When a monoclinic Ir3Zn7(0 1 0) slab (space group C2/m, no. 12) (7.7 Å thick layer) is calculated with optB88-vdW, the workfunction is 4.74 eV.

When antimony-site lead in a sheet of GeSbTe3 (1 of 8 replaced) is calculated with HSE12, the workfunction is 5.20 eV.

We ran r2SCAN on a tetragonal SrNi4Ga2(1 0 1) slab (space group I4/mcm, no. 140) (13.1 Å thick layer) and found that its workfunction is 3.37 eV.

We ran rMS-RPBEl on a tetragonal CaCo2B2N(1 0 0) slab (space group I4/mmm, no. 139) (6.9 Å thick layer) and found that its workfunction is 3.53 eV.

When an orthorhombic cobalt phosphosulfide(0 1 0) slab (space group Pmn21, no. 31) (8.7 Å thick layer) is calculated with PBEsol, the workfunction is 5.13 eV.

We ran r²SCAN+rVV10 on a tetragonal TiRh2Al(1 0 0) slab (space group I4/mmm, no. 139) (8.2 Å thick layer) and found that its workfunction is 4.51 eV.

When the (001) surface of Ir2Pt (space group Cmcm) (9.6 Å film) is calculated with HSE12s, the workfunction is 5.76 eV.

When a monoclinic Mn2Ag2AsS6(1 1 0) slab (space group C2/m, no. 12) (10.1 Å thick layer) is calculated with HSE06 (remark: not the ground state; doubtful), the workfunction is 5.07 eV.

We ran HSE06 on the (100) surface of Au4Cu (space group I4/m) (12.8 Å film) and found that its workfunction is 4.87 eV.

We ran PBEsol on a (100) film of CaMgGa2Al (about 11 Å thick, with Sn for the outermost Al) and found that its workfunction is 3.98 eV.

We ran PBEsol on an orthorhombic Mg5MnPt6(0 0 1) slab (space group Immm, no. 71) (18.7 Å thick layer) and found that its workfunction is 4.11 eV.

We ran HISS on a slab model of the (110) surface of Ta3W (thickness: approx. 9 Å) and found that its workfunction is 5.01 eV.

When the (100) surface of BaMgGaSn2 (space group I-4m2) (9.4 Å film) is calculated with MS0, the workfunction is 3.19 eV.

We ran LDA on Bi substituting for S (3-fold site) in a sheet of Sc2S3 (1 in 21) (remark: doubtful) and found that its workfunction is 5.66 eV.

When an orthorhombic LaRu2B2(0 1 0) slab (space group Fddd, no. 70) (9.1 Å thick layer) is calculated with PBEsol, the workfunction is 4.05 eV.

When the (110) surface of HfAlC2 (space group P4/mmm) (9.0 Å film) is calculated with PBEsol, the workfunction is 4.32 eV.

We ran r2SCAN on the (110) surface of Ba5Ga2Bi5 (space group C2/m) (9.0 Å film) (remark: doubtful) and found that its workfunction is 2.80 eV.

When the (110) surface of Ta5Ru (space group P4/mmm) (9.1 Å film) is calculated with PBEsol, the workfunction is 4.70 eV.

When the (100) surface of ZrAu3 (space group Pmmn) (12.0 Å film) is calculated with HISS+SOC, the workfunction is 4.83 eV.

When a tetragonal RuIn3(1 0 0) slab (space group P42/mnm, no. 136) (10.5 Å thick layer) is calculated with HSE06, the workfunction is 3.99 eV.

We ran mBEEF on the (111) surface of Cs2WBr6 (space group Fm-3m) (12.2 Å film) and found that its workfunction is 4.30 eV.

When a neutral boron-on-selenium antisite in a sheet of boron monoselenide (36-site supercell) is calculated with WC (remark: doubtful), the workfunction is 5.56 eV.

We ran BEEF-vdW on a tetragonal TaW5Mo4(1 1 0) slab (space group P4/mmm, no. 123) (8.9 Å thick layer) and found that its workfunction is 4.89 eV.

We ran PBEsol on a tetragonal CaIr2In7(1 0 0) slab (space group I4/mmm, no. 139) (6.8 Å thick layer) and found that its workfunction is 4.10 eV.